Simulation summary

We ran PBEsol+D3 on Rb2NaP [#194] (remark: doubtful: the gap is so narrow that the bands may be inverted) and found that its directionally averaged hole effective mass (harmonic mean) is 1.027 m₀.
When MgBeC [#216] is calculated with r²SCAN+D3(BJ), the directionally averaged hole effective mass (harmonic mean) is 0.405 m₀ and the ΔE_mix vs. Fm-3m Mg2C and Fm-3m Be2C is 226.5 meV atom⁻¹.
When Mg5Zn7Ge6O24 [#1] is calculated with GGA-PBEsol (remark: doubtful), the directionally averaged hole effective mass (harmonic mean) is 4.435 m₀.
When MgGaAlSe3Te [P1] is calculated with mBJ, the directionally averaged hole effective mass (harmonic mean) is 1.154 m₀.
When ordered KInAs0.25P0.75 [#1] is calculated with HSE, the directionally averaged hole effective mass (harmonic mean) is 0.815 m₀ and the ΔE_mix vs. C2/m KInP and C2/m KInAs is 1.342 meV atom⁻¹.
When NaIBr2 [#194] is calculated with GGA-PBEsol, the directionally averaged hole effective mass (harmonic mean) is 1.472 m₀, the elastic constant C11 is 11.83 GPa, the elastic constant C12 is 7.11 GPa, the elastic constant C13 is 12.69 GPa and the elastic constant C33 is 52.17 GPa.
We ran rVV10 on Zr2Pt3Se10 [#12] (remark: doubtful: the gap is so narrow that the bands may be inverted) and found that its directionally averaged hole effective mass (harmonic mean) is 0.682 m₀.
When AuCoS2 [#166] is calculated with mTASK, the directionally averaged hole effective mass (harmonic mean) is 0.776 m₀.